DFT results

We ran PBEsol ΔSCF on r2SCAN+rVV10 geometries on a surface O atom (bonded to Zn, and to C of the adsorbate; accepting an H bond from O; 0.6 Å above the adsorbate-free surface's top heavy atom) beside intact adsorbed CO on hydroxylated w-ZnO(0001) with a bridging OH coverage of 5.6 nm⁻² (adsorbed at an areal density of 0.92/nm²) (remark: the slab has an unscreened polarization field; the slab's own field lowers the top's lines by roughly 0.2 eV against the substrate's; a bond of the surface opens) and found that its binding energy E_b of the oxygen 1s level with respect to the vacuum level of the surface without adsorbates (calibrated to one measured line) is 534.66 eV and its O 1s core-level shift with respect to the substrate line is 1.14 eV.

We ran harmonic transition-state theory on optB88-vdW//rev-vdW-DF2 on the reaction SiH3CH3* → CH3* + SiH3* on Si-terminated MnP-type RhSi(011) (axes b < a < c) precovered with 4.4 PF3 per nm² (in-plane cell area 1.58 nm²) (remark: the same calculation in rev-vdW-DF2 missed its lab check on clean surfaces' barriers; only an estimate, as no saddle converged) and found that its log₁₀ of the forward rate constant k_f (s⁻¹) at 200 °C is -13.3, its log₁₀ of the forward rate constant k_f (s⁻¹) at 300 °C is -8.9, its log₁₀ of the forward rate constant k_f (s⁻¹) at 400 °C is -5.8, its log10 of the reverse rate constant in s⁻¹ at 300 °C, per site at unit coverages is -7.8 and its base-10 logarithm of the reaction probability per incident gas molecule at 300 °C, if not blocked by the layer is -20.6.

When the protolysis VOCl₃ + CH₃CH(CH₃)OH → VO(CH₃CH(CH₃)O)Cl₂ + HCl (gas phase) is calculated with transition-state theory with Eckart tunneling on PBE0-D3(BJ)//ωB97X-D3(BJ) (remark: the same calculation in ωB97M-V missed its lab check on rates), the common logarithm of the high-pressure limiting rate coefficient in cm³ molecule⁻¹ s⁻¹ at 100 °C is -18.6, the common logarithm of the high-pressure limiting rate coefficient in cm³ molecule⁻¹ s⁻¹ at 200 °C is -18.0, the common logarithm of the high-pressure limiting rate coefficient in cm³ molecule⁻¹ s⁻¹ at 300 °C is -17.5 and the common logarithm of the high-pressure limiting rate coefficient in cm³ molecule⁻¹ s⁻¹ at 400 °C is -17.1.

We ran r2SCAN+rVV10 on the reaction I* + H* → HI(g) (recombinative desorption) at two top atoms that face each other across a trough (Ge-I and Ge-H) on Ge(110) surface with all other surface sites capped by H (A = 1.36 nm² per surface cell) (remark: not checked against measurements) and found that its reaction energy including product desorption is 2.66 eV.

We ran DFT-r2SCAN on GaAs (F-43m) with Ca on 6.25% of the Ga sites (1.4×10²¹ cm⁻³) (periodic array of neutral dopants, at the undoped r2SCAN lattice, no spin-orbit coupling) (remark: not checked against measurements) and found that its shift with doping of the lowest-lying state of the split conduction band minimum (CBM) is -2.532 eV, its Bloch spectral weight of the lowest-lying level of the split CB edge is 7 %, its energy of the second-lowest split conduction-band-edge level in the doped crystal relative to the undoped edge is 0.139 eV and its spectral weight of the second-lowest level of the split conduction band edge is 84 %.

When the band of the Si-O stretch of OH bonded to Si (2 modes per cell) at the reacting site after the step Hf-O-H* + GaMe3 → Hf-O-GaMe2* + CH4 (earlier: HfCl4 binds at O-H and loses Cl as HCl, then H2O replaces the grafted group's Cl with OH, releasing HCl (three times)) on SiO₂(101) (α-cristobalite, 4.9 single silanols/nm²) (in-plane cell area of 1.6 nm²) is calculated with rev-vdW-DF2 (remark: such values missed their lab check in r2SCAN+rVV10; the product may have lower forms), the intensity-weighted band center in the harmonic approximation is 918 cm-1.

We ran LAK on r2SCAN geometries on a Ga atom (bonded to 5 O; 3.49 Å from the defect) at an O vacancy with one H 2.9 Å away (charge -1; as H on metal; the missing O was bonded to 3 In; the metals nearest to the vacant site are In at 1.9 Å, In at 1.9 Å, In at 2.0 Å, Zn at 2.9 Å and Ga at 3.5 Å) in a-InGaZnO₄ cooled at a rate of 3 × 10¹² K/s (remark: such values missed their lab check; a learned potential made the glass; metals trap two of the electrons, and in HSE06 such forms are almost never as stable as charge +1; includes a lasting rearrangement of the glass) and found that its gallium-71 quadrupolar coupling C_Q is -21.3 MHz.

We ran r2SCAN with HSE06 band edges on a substitutional Mn impurity at the Zn site (Mn(Zn)) in ordered Mg₀.₅Zn₀.₅O in Pmc2₁ (ordered phase of the alloy) (remark: such peaks were too low in GaN; this method missed its lab check on levels) and found that its emission peak energy for radiative electron capture in charge state +1 is 0.82 eV.